DFT results

Crystal & Case & Theory & Remark & Result \\
\hline
Si & magnesium on a lattice site, charge state -2, free-carrier scattering neglected, defect concentration 1 × 10²⁰ cm⁻³ & r2SCAN + T-matrix and Boltzmann transport & this method missed its lab check on dopants that give free carriers & κ$_{L}$ at 200 K 134 W/(m K); κ$_{L}$ at 400 K 68.9 W/(m K); κ$_{L}$ at 600 K 47.4 W/(m K) \\
the gas-phase dissociative ionization e⁻ + Mg(NMe2)(OH) → Mg(NMe2)⁺ + OH + 2 e⁻ & - & PBE0-D3(BJ)//ωB97X-D3(BJ) & not checked against measurements; a ground state's spin is unsure & thermodynamic threshold energy at 0 K 11.18 eV \\
a-In-Ga-Zn-O (In:Ga:Zn = 2:1:2) containing an O_i defect & site hosting a peroxo group at defect charge 0, one O having Zn neighbors at 1.99 and 1.99 Å, its partner Zn at 1.96 Å and In at 2.24 Å & HSE & a learned potential made the glass; not checked against measurements, and a related check on crystals missed; a single hole may be bound too weakly; one site in one model; a lower form of another sort isn't counted & effective U of the defect -1.29 eV \\
the gas-phase dissociation Ga(SiH3) → Ga + SiH3 & - & PBE0-D3(BJ)//ωB97X-D3(BJ) & not checked against measurements & bond dissociation energy at 0 K 2.24 eV \\
the intrinsic stacking fault on (111) in a random fcc Ag0.917Cu0.083 alloy & without segregation & PBEsol on r2SCAN geometries & the same calculation in r2SCAN missed its lab check & fault energy per unit area 22.2 mJ/m² \\
α-PbO$_{2}$-type TiO$_{2}$ supercell of 8 formula units with 2 Ti replaced by In and another 2 by Ta & relaxed to zero stress, lowest-energy configuration sampled & HSE06 on r2SCAN+rVV10 geometries & the same calculation in r2SCAN+rVV10 missed its lab check; these methods wrongly put other TiO2 phases below rutile; the α-PbO2-type cell's phonons weren't tested & ΔE vs. rutile -83.4 meV per formula unit \\
SiFN(CH$_{3}$)$_{2}$(ads) → N(CH$_{3}$)$_{2}$(ads) + SiF(ads) on C54-phase TiSi$_{2}$(111) with Si termination & - & harmonic transition-state theory on RPBE//rev-vdW-DF2 & - & log10 k$_{f}$(200 °C) in s⁻¹ 7.2; log10 k$_{f}$(300 °C) in s⁻¹ 8.2; log10 k$_{f}$(400 °C) in s⁻¹ 8.9 \\
the gas-phase dissociative electron attachment e⁻ + AsOBr3 → AsBr3⁻ + O & - & PBE0-D3(BJ)//ωB97X-D3(BJ) & not checked against measurements & thermodynamic threshold energy at 0 K 0.88 eV \\